DFT results

formula & space group & functional & remark & bulk modulus B [GPa] \\
\hline
VBrCl & P3m1 & rVV10 & not the ground state & 28 \\
Zn4Hf4Bi3Sb & I4mm & PET-OMAD-S (machine-learned potential) & - & 78 \\
Rh4Cu & I4/m & PBEsol & - & 267 \\
Mg3AgCu2 & P4/mmm & PET-OMAD-S (machine-learned potential) & - & 70 \\
LiNa2CuO2 & I4/mmm & PBEsol & - & 52 \\
AlNbO4 & F-43m & BEEF-vdW & - & 92 \\
CaBr2Cl2 & P-1 & PBEsol & - & 13 \\
scandium tantalate & Cmmm & LDA & - & 219 \\
SrAg2S2 & I4/mmm & r2SCAN & - & 65 \\
Mg2Sc2Cu3Zn & P-4m2 & PET-OMat-S (machine-learned potential) & - & 74 \\
Cd2Hg2Se3Te & R3m & PBEsol & - & 48 \\
Li2MgZnSb2 & P-4m2 & PBEsol & - & 43 \\
NiSn2 & Fm-3m & SevenNet-0 (machine-learned potential) & - & 77 \\
Cu2InGaSe3S & P1 & HISS & - & 68 \\
Ta3V2 & I4/mmm & PBEsol & - & 202 \\
K2SnBr4 & C2/m & optPBE-vdW & doubtful: it relaxed to a cell whose proportions differ from the given one's by over 8% & 16 \\
Y3NiIn2Al3 & P-62m & MACE-MPA-0 (machine-learned potential) & - & 75 \\
Ba3Lu2Se6 & I4/mmm & MACE-MPA-0 (machine-learned potential) & - & 41 \\
monocalcium aluminate & Cmcm & MACE-MPA-0 (machine-learned potential) & - & 181 \\
Sr2IrH5 & I4mm & PBEsol+D3(BJ) & - & 51 \\
Ta2Nb3TiC6 & P3m1 & MACE-MPA-0 (machine-learned potential) & - & 332 \\
Co3InAl2 & P4/mmm & MACE-MPA-0 (machine-learned potential) & - & 159 \\
CaYCuAl & F-43m & PET-OMat-S (machine-learned potential) & - & 53 \\
CaLaCuGa & F-43m & PET-MAD-S 1.6 (machine-learned potential) & - & 47 \\